Simulation summary

RPBE predicts that Ni2ZnGe (Fm-3m) (at 6 GPa) has a lowest Γ-point phonon frequency excluding acoustic modes (imaginary reported as negative) of 134.2 1/cm.

rVV10 gives SnSbBr (P3m1) (remark: doubtful: it relaxed to a cell whose proportions differ from the given one's by over 8%) an E_form of -0.26 eV per atom.

DFT-r2SCAN predicts that MgSc2GeO6 (P21/c) (at 15 GPa) has a volume per atom of 9.3 Å^3/atom.

DFT-r2SCAN gives AgZn₃ (P-6m2) (+3.6% (0001) biaxial strain, out-of-plane dimension fixed) (remark: doubtful) a density of states within about 0.2 eV of the Fermi energy of 0.226 states/eV per atom, an average electron speed at the Fermi level of 11.69 10⁵ m/s and a strain energy Es of 24.27 meV per atom.

DFT-PBE gives CrMoO6 (P4/mmm) (on the lattice of WMoO6) (remark: doubtful) a spin polarization near the Fermi level of -49.26 %.

DFT-PBEsol gives Lu₂Pd₂Sn (P4/mbm) a density of states within about 0.2 eV of the Fermi energy of 0.509 states/eV per atom.

GFN1-xTB (tight binding) gives Ge₅Si₃ (P3m1) (uniaxially strained by +1.6% along [1-100]) a strain energy Es of 1.942 meV per atom and a uniaxial stress (+ tensile, − compressive) of 1.639 GPa.

DFT-PBE predicts that MgCdSn2O6 (R3) (+2% biaxial strain in the (0001) plane, other dimensions held) (remark: doubtful) has a strain energy Es of 10.75 meV per atom.

DFT-PBE gives Mn2CoPdSb2 (R3m) a density of states within about 0.2 eV of the Fermi energy of 0.456 states/eV per atom, a spin polarization near the Fermi level of 44.77 % and a maximum spin magnetic moment on a single atom of 3.572 μ_B.

DFT-PBEsol gives TaVO₅ (P2/m) (+3% (001) biaxial strain, out-of-plane dimension fixed) (remark: doubtful) an average electron effective mass of 1.32 m₀.

MACE-MPA-0 (machine-learned potential) predicts that LaAlSc₂O₆ (R32) has a bulk elastic modulus of 136 GPa.

DFT (LDA) predicts that Pb7S4Se3 (R-3m) (R-3m order with 43% unlike pairs) has an E_rel (reference: R-3m ordering, 29% unlike pairs) of -0.071 meV per atom.

revTPSS predicts that BiFeO₃ (R3c) (remark: not the ground state) has a density of states within about 0.2 eV of the Fermi energy of 0.550 states/eV per atom, a spin polarization near the Fermi level of -55.93 % and a maximum spin magnetic moment on a single atom of 2.934 μ_B. In the lab, BiFeO3 (R3c) shows an ordered moment of 3.7 μB (perovskite, for Fe, neutron diffraction).

DFT (LDA) gives a free-standing 2D crystal of ZrSnP₂Cl₂ (remark: doubtful) an electron work function of 5.50 eV.

GFN1-xTB (tight binding) predicts that moissanite-6H (SiC) (starting from P63mc structure 2) has a ΔE relative to R3m of 3.54 meV per atom.

DFT-PBE predicts that Nb₅P₆ (P6₃/mcm) has a density of states within about 0.4 eV of the Fermi energy of 0.452 states/eV per atom.